{"formula": "Cu2Sb-type manganese aluminum germanide", "case": "-1% uniaxial strain parallel to [001]", "xc": "DFT-PBEsol", "average DOS within approximately ±0.2 eV of the Fermi level [states/eV per atom]": 0.557, "spin polarization near the Fermi level [%]": -54.09, "maximum local spin moment [μ_B]": 1.741, "strain-induced change in total energy [meV per atom]": 1.081, "tension-positive uniaxial stress [GPa]": -2.269, "experiment": "unstrained MnAlGe (Cu2Sb type, P4/nmm): ordered moment = 1.7 μB (for Mn, M(I) site)"}
{"formula": "PdPtNi2Si4", "sg": "Pm, monoclinic", "case": "uniaxial [010] strain of +4.5%, laterally clamped", "xc": "SCAN", "average DOS within approximately ±0.2 eV of the Fermi level [states/eV per atom]": 0.257}
{"formula": "B2 MgAu", "sg": "Pm-3m, cubic", "case": "at 15 gigapascals", "xc": "AM05", "average DOS within approximately ±0.2 eV of the Fermi level [states/eV per atom]": 0.253, "average band velocity magnitude at E_F [10⁵ m/s]": 14.01}
{"formula": "ordered Cd0.5Mg0.5S0.75Te0.25", "sg": "Pmmm, orthorhombic", "xc": "AM05", "average DOS within approximately ±0.2 eV of the Fermi level [states/eV per atom]": 0.082}